First-principles data

Calculations on Gd6CoTe2 [P-62m] with r²SCAN+rVV10 yield a total DOS at the Fermi energy calculated with SOC of 0.82 per eV per atom. With r2SCAN, we obtain for PtCo3Sc2 [P63/mmc] a total DOS at the Fermi energy calculated with SOC of 0.50 per eV per atom and a cohesive energy per atom with spin-orbit coupling (SOC) of 5.07 eV/atom. Calculations on IrCa3Ge3 [Cmcm] with r2SCAN yield a total DOS at the Fermi energy calculated with SOC of 0.42 per eV per atom. Calculations on Cu2HfSc [P4/mmm] with r2SCAN yield a total DOS at the Fermi energy calculated with SOC of 0.72 per eV per atom and a cohesive energy per atom with spin-orbit coupling (SOC) of 4.64 eV/atom. Calculations on Ca4SbAs2 [I-42d] with r²SCAN+rVV10 yield a total DOS at the Fermi energy calculated with SOC of 0.66 per eV per atom. Calculations on GaIrBa2N [P4/mmm] with r²SCAN+rVV10 yield a total DOS at the Fermi energy calculated with SOC of 0.47 per eV per atom. Calculations on Mn2BiTe [P-6m2] with r2SCAN yield a total DOS at the Fermi energy calculated with SOC of 0.24 per eV per atom. Calculations on Au3CuSr2Ge4 [P-4m2] with r2SCAN yield a total DOS at the Fermi energy calculated with SOC of 0.35 per eV per atom. With r2SCAN, we obtain for Au2Ca5Ge2 [Cmce] a total DOS at the Fermi energy calculated with SOC of 0.47 per eV per atom. With r2SCAN, we obtain for PtNi2Ge [I4/mcm] a total DOS at the Fermi energy calculated with SOC of 0.35 per eV per atom. Calculations on Au5Pd4Fe [C2/m] with r2SCAN yield a total DOS at the Fermi energy calculated with SOC of 0.55 per eV per atom. Calculations on Au6PdMg [Fmmm] with r2SCAN yield a total DOS at the Fermi energy calculated with SOC of 0.31 per eV per atom. With r2SCAN, we obtain for SnAl4Zn3Ba2 [P-4m2] a total DOS at the Fermi energy calculated with SOC of 0.37 per eV per atom. Calculations on PtZr2N [Cmcm] with r2SCAN yield a total DOS at the Fermi energy calculated with SOC of 0.67 per eV per atom and a cohesive energy per atom with spin-orbit coupling (SOC) of 6.74 eV/atom. With r2SCAN, we obtain for Fe2HfSb [Fm-3m] a total DOS at the Fermi energy calculated with SOC of 0.29 per eV per atom. Calculations on Bi2Ba3Sb4 [C2/m] with r²SCAN+rVV10 yield a total DOS at the Fermi energy calculated with SOC of 0.18 per eV per atom. With r2SCAN, we obtain for TiTa2S4 [C2/m] a total DOS at the Fermi energy calculated with SOC of 0.42 per eV per atom and a cohesive energy per atom with spin-orbit coupling (SOC) of 5.80 eV/atom. With r2SCAN, we obtain for Pt2RhRu [R3m] a total DOS at the Fermi energy calculated with SOC of 1.15 per eV per atom and a cohesive energy per atom with spin-orbit coupling (SOC) of 5.42 eV/atom. Calculations on Zn8Co4Hf [I4/mmm] with r2SCAN yield a total DOS at the Fermi energy calculated with SOC of 0.45 per eV per atom and a cohesive energy per atom with spin-orbit coupling (SOC) of 2.89 eV/atom. With r2SCAN, we obtain for Tl7Na2 [P-31m] a total DOS at the Fermi energy calculated with SOC of 0.35 per eV per atom. With r2SCAN, we obtain for Au2Pd5Mn [Pbam] a total DOS at the Fermi energy calculated with SOC of 0.56 per eV per atom. Calculations on Bi2Sn3AgCa3 [P-62m] with r²SCAN+rVV10 yield a total DOS at the Fermi energy calculated with SOC of 0.46 per eV per atom. With r2SCAN, we obtain for GaAu2Cu8 [P-1] a total DOS at the Fermi energy calculated with SOC of 0.29 per eV per atom. Calculations on BiP [C2/m] with r²SCAN+rVV10 yield a total DOS at the Fermi energy calculated with SOC of 0.28 per eV per atom. Calculations on AuAlSn [P4/nmm] with r2SCAN yield a total DOS at the Fermi energy calculated with SOC of 0.32 per eV per atom. Calculations on Al4Pd5Ta [P4/mmm] with r2SCAN yield a total DOS at the Fermi energy calculated with SOC of 0.42 per eV per atom. With r²SCAN+rVV10, we obtain for TlICl5 [C2/c] a total DOS at the Fermi energy calculated with SOC of 0.10 per eV per atom. With r²SCAN+rVV10, we obtain for Y3GeTe2 [Immm] a total DOS at the Fermi energy calculated with SOC of 0.32 per eV per atom. Calculations on Pt6NiSi2 [C2/m] with r2SCAN yield a total DOS at the Fermi energy calculated with SOC of 0.46 per eV per atom and a cohesive energy per atom with spin-orbit coupling (SOC) of 5.41 eV/atom. Calculations on Zn4AuPt3Ba2 [P-4m2] with r2SCAN yield a total DOS at the Fermi energy calculated with SOC of 0.31 per eV per atom. Calculations on AgPd3Te6 [R3] with r²SCAN+rVV10 yield a total DOS at the Fermi energy calculated with SOC of 0.48 per eV per atom. Calculations on Mg2ScCSb [P4/mmm] with r2SCAN yield a total DOS at the Fermi energy calculated with SOC of 0.10 per eV per atom.